Calculated properties

At the r2SCAN level, an oxygen dopant on a fluorine site (OF) (7-fold site) in rhombohedral SrAg6F8 (space group R-3) (sublattice concentration 1/24) shows a calculated maximum bandgap in the neighbourhood of the Fermi energy of 0.763 eV and a calculated occupied-unoccupied gap of 0.000 eV.

According to WC, a neutral missing selenium atom (VSe) (next to 3 Ca, 2 Ge and 1 Sn) in monoclinic Ca2SnGeSe4 (space group P2/m) (32-atom supercell) has a calculated maximum bandgap in the neighbourhood of the Fermi energy of 0.664 eV and a calculated occupied-unoccupied gap of 0.664 eV.

At the PBEsol level, a neutral Se-on-Nb antisite in LiAg2NbSe4 (space group P-42m) (32-atom cell) shows a calculated maximum bandgap in the neighbourhood of the Fermi energy of 1.242 eV and a calculated occupied-unoccupied gap of 0.000 eV.

At the r2SCAN+rVV10 level, an iridium dopant on a lutetium site (Ir_Lu) in monoclinic LuVO4 (space group C2/c) (sublattice concentration 1/4) shows a calculated maximum bandgap in the neighbourhood of the Fermi energy of 1.337 eV and a calculated occupied-unoccupied gap of 1.337 eV. Experimentally, undoped LuVO4 (I41/amd) has a band gap of 3.8 eV (single crystal).

According to HSE06, monoclinic ScAl2B3N6 (space group Cm) has a calculated maximum bandgap in the neighbourhood of the Fermi energy of 4.314 eV and a calculated occupied-unoccupied gap of 4.314 eV.

At the HISS level, a phosphorus dopant on a carbon site (PC) (site 3 of 5) in monoclinic TiSi4C5 (space group Cm) (doped with 6.67% phosphorus) (remark: doubtful: the cell isn't fully relaxed) shows a calculated maximum bandgap in the neighbourhood of the Fermi energy of 2.314 eV, a calculated occupied-unoccupied gap of 0.000 eV, a net spin magnetisation per cell of 0.250 μ_B and a largest local magnetic moment (spin contribution) of 0.084 μ_B.

At the LDA level, triclinic AgTl2AsSe4 (space group P1) shows a calculated maximum bandgap in the neighbourhood of the Fermi energy of 1.046 eV and a calculated occupied-unoccupied gap of 1.046 eV.

According to SOGGA11-X, a neutral silver-on-yttrium antisite defect (AgY) in rhombohedral Ca3Y3AgS8 (space group R-3m) (30-atom supercell) (remark: doubtful) has a calculated maximum bandgap in the neighbourhood of the Fermi energy of 1.930 eV.